DFT results

| formula | symmetry | functional | formation energy [eV/atom] |
|---|---|---|---|
| TaWNb2 | Fm-3m | r2SCAN | -0.01 |
| TiTa2Al | P4/mmm | r2SCAN | -0.07 |